First-principles data

harmonic transition-state theory on rev-vdW-DF2 predicts that the reaction dmap* → CH3N(CH3)CH2C(CH3)O* + H* on Ni-terminated δ-Ni2Si(100) (axes b < a < c) precovered with 15.3 Si per nm² (1.05 nm² cell, dmap: 1-dimethylamino-2-propoxide) (remark: this method missed its lab check on clean surfaces' barriers; the surface itself rearranges; a structure isn't fully relaxed) has a log10 of the backward rate constant in s⁻¹ (300 °C, per site at unit coverages) of -2.1.
harmonic transition-state theory on rev-vdW-DF2 predicts that the reaction Si3H8* → SiH3SiH2* + SiH3* on Si-terminated C54-TiSi2(111) precovered with 3.7 N(CH3)2 per nm² (1.36 nm² cell) (remark: this method missed its lab check on clean surfaces' barriers; the layer rearranges into a higher form than its reference, and a lower one may exist; a lower path, on which other bonds change too, may exist) has a log10 of the backward rate constant in s⁻¹ (300 °C, per site at unit coverages) of 0.3.
harmonic transition-state theory on RPBE//rev-vdW-DF2 gives N₂_ads → 2 N_ads on Ir(211) (NH precoverage = 9.1 nm⁻²) (surface cell area 1.09 nm²) (remark: the barrier may be too high, as the path starts above the reactants' lowest state) a log10 of the backward rate constant in s⁻¹ (300 °C, per site at unit coverages) of 2.6 and a log10 of the reaction probability per collision from the gas (300 °C, if the layer doesn't block it) of -32.7.
harmonic transition-state theory on optB88-vdW//rev-vdW-DF2 predicts that Si₃H₈(ads) → SiH₃SiH₂SiH₂(ads) + H(ads) on iPr-dad-precovered (0.6 nm⁻²) Co/Si-terminated CoSi(100) (1.56 nm² cell, iPr-dad: 1,4-diisopropyl-1,4-diazabutadiene) (remark: the same calculation in rev-vdW-DF2 missed its lab check on clean surfaces' barriers; an adsorbed state may be short-lived) has a log10 of the backward rate constant in s⁻¹ (300 °C, per site at unit coverages) of 8.3.
harmonic transition-state theory on RPBE//rev-vdW-DF2 gives the reaction Ni(CO)4* → Ni(CO)3* + CO* on Al/Ni-terminated NiAl(110) precovered with 12.8 Al per nm² (0.94 nm² cell) (remark: the surface itself rearranges; the saddle has no imaginary mode on a rigid slab) a log10 of the backward rate constant in s⁻¹ (300 °C, per site at unit coverages) of 1.7.
harmonic transition-state theory on optB88-vdW//rev-vdW-DF2 predicts that Rh(acac)(CO)₂* dissociation on Rh(111) (forming Rh(CO)₂* + acac*) (acac: acetylacetonate) (remark: the same calculation in rev-vdW-DF2 missed its lab check on barriers; a ligand is bound by another atom than usual; the barrier may be too low, as DFT didn't follow the whole path; DFT didn't follow the whole path) has a log10 of the backward rate constant in s⁻¹ (300 °C, per site at unit coverages) of 8.4.
harmonic transition-state theory on r2SCAN+rVV10//rev-vdW-DF2 gives the reaction Ru(EtCp)2* + O* → Ru(cyclo[C(CH2CH2)CHCHCHCH])(EtCp)* + OH* on Ru(10-11) (remark: the same calculation in rev-vdW-DF2 missed its lab check on barriers; an adsorbate's ring lies on the surface, and has nearly left its metal) a log10 of the backward rate constant in s⁻¹ (300 °C, per site at unit coverages) of -19.2.
harmonic transition-state theory on RPBE//rev-vdW-DF2 predicts that the CH₃C(O)CHC(CH₂)O* → CH₃C(O)CHCCH₂* + O* elementary reaction on Si-terminated IrSi ((011) facet, axes b < a < c) with an Si precoverage of 15.3 per nm² (surface cell area 1.57 nm²) (remark: the surface itself rearranges; the barrier may be too high, as the path starts above the reactants' lowest state; the layer is metastable) has a log10 of the backward rate constant in s⁻¹ (300 °C, per site at unit coverages) of -5.5.